DFT results

Ti13Si3 (No. 25), neutral Ti vacancy (V_Ti) (site 7 of 9), simulation box of 32 atoms by HSE03 -> mean density of states in a window of roughly ±0.4 eV centred on E_F 0.774 states/eV per atom
Ta3W3C2N4 (No. 156), neutral C vacancy (V_C) (next to 6 W), simulation box of 48 atoms by MVS -> mean density of states in a window of roughly ±0.4 eV centred on E_F 0.168 states/eV per atom
PdCu3Ag5 (No. 44) by optB86b-vdW -> mean density of states in a window of roughly ±0.4 eV centred on E_F 0.272 states/eV per atom
Ir2Ni (No. 62), neutral Ir vacancy (V_Ir) (site 2 of 2), simulation box of 24 atoms by r2SCAN+SOC -> mean density of states in a window of roughly ±0.4 eV centred on E_F 1.284 states/eV per atom
Mn3Co2IrSi6 (C2/m) by BEEF-vdW -> mean density of states in a window of roughly ±0.4 eV centred on E_F 0.420 states/eV per atom, mixing enthalpy with respect to P4/mmm MnCoSi2 and P4/mmm MnIrSi2 9.760 meV/atom
HfNbCoSi2 (No. 12), substitutional Ga impurity at the Si site (Ga_Si) (next to 3 Co, 4 Hf, 1 Nb and 1 Si), substituted fraction x = 1/12 by HSE12s -> mean density of states in a window of roughly ±0.4 eV centred on E_F 0.370 states/eV per atom
YNiAu (P21/c), In substituting for Au, 1 in 8 by DFT (LDA) -> mean density of states in a window of roughly ±0.4 eV centred on E_F 0.678 states/eV per atom
PdAu7Ag4 (No. 2), neutral Pd on the Ag site (Pd_Ag) (next to 3 Ag, 8 Au and 1 Pd), simulation box of 24 atoms by DFT-PBEsol -> mean density of states in a window of roughly ±0.4 eV centred on E_F 0.301 states/eV per atom
filled skutterudite SrPt4Ge12, substitutional Al impurity at the Ge site (Al_Ge), substituted fraction x = 1/24 by N12 -> mean density of states in a window of roughly ±0.4 eV centred on E_F 0.471 states/eV per atom
K3WS4 (No. 217), neutral W vacancy (V_W), simulation box of 32 atoms by optB88-vdW (remark: doubtful: the average over energy may be far from the value at the Fermi level itself, and can even change the other way) -> mean density of states in a window of roughly ±0.4 eV centred on E_F 0.414 states/eV per atom
HfWSi (No. 62), substitutional Ga impurity at the Si site (Ga_Si), substituted fraction x = 1/8 by GAM -> mean density of states in a window of roughly ±0.4 eV centred on E_F 0.358 states/eV per atom
MoGe (P213) by DFT-r2SCAN -> mean density of states in a window of roughly ±0.4 eV centred on E_F 0.662 states/eV per atom
AgRh3Pt5 (Fmm2) by DFT-r2SCAN -> mean density of states in a window of roughly ±0.4 eV centred on E_F 1.529 states/eV per atom
SrPdAs (Cmcm) by r2SCAN+SOC (remark: doubtful) -> mean density of states in a window of roughly ±0.4 eV centred on E_F 0.562 states/eV per atom
Hf2ZnC (No. 194), substitutional Si impurity at the C site (Si_C), substituted fraction x = 1/8 by DFT-HSE06 -> mean density of states in a window of roughly ±0.4 eV centred on E_F 0.430 states/eV per atom
Ga2NAs (No. 160), substitutional C impurity at the N site (C_N), substituted fraction x = 1/7 by DFT-r2SCAN (remark: doubtful) -> mean density of states in a window of roughly ±0.4 eV centred on E_F 0.119 states/eV per atom